Calculated properties

[binary-encounter-Bethe (BEB) theory on G0W0 levels//ωB97X-D3(BJ)] gaseous MgCl(NEtMe), name: chloro(ethylmethylamido)magnesium (remark: this method missed its lab check): peak total electron-impact ionization cross section = 17.7 Å²